First-principles data

1. monoclinic CdZnSeS [Pm]: revPBE+D3 (remark: doubtful: it includes the strain energy of another functional's geometry) energy of mixing from Zn2SeS and Cd2SeS in the Pmn21 structure 8.169 meV/atom
2. monoclinic Cd₃ZnSe₂S₂ [Pm]: revPBE+D3 (remark: doubtful: it includes the strain energy of another functional's geometry) energy of mixing from Zn2SeS and Cd2SeS in the Pmn21 structure 13.08 meV/atom
3. Zn3CdSe2S2 [Pm]: revPBE+D3 (remark: doubtful: it includes the strain energy of another functional's geometry) energy of mixing from Zn2SeS and Cd2SeS in the Pmn21 structure 8.403 meV/atom